Simulation summary

When Y6Al5InO18 [Cm] is calculated with PBEsol, the ε_∞ (isotropic average) is 3.943 and the zero-frequency electronic refractive index (directional average) is 1.986.

We ran PBEsol on ordered Cs₀.₂₅K₀.₂₅Rb₀.₅MgP [I4mm] and found that its minimum optical phonon frequency ω_min at the Γ point (imaginary modes negative) is 64.24 cm^-1, its ε_∞ (isotropic average) is 6.392, its zero-frequency electronic refractive index (directional average) is 2.528 and its optical anisotropy Δn (n_e − n_o) is -0.244.

We ran PBEsol on ordered In₀.₂₅Ga₀.₂₅Al₀.₅Sb [P-4m2] (remark: without LO-TO splitting) and found that its highest Γ-point phonon frequency is 323 cm^-1.

When VNbMoP₃ [R3] (-1.6% biaxial strain in the (0001) plane) is calculated with PBEsol+DMFT, the largest long-lived d-shell local moment in the paramagnetic state is 0.213 Bohr magnetons, the largest unscreened (instantaneous) d-shell local moment is 1.845 Bohr magnetons and the quasiparticle mass enhancement 1/Z is 1.169.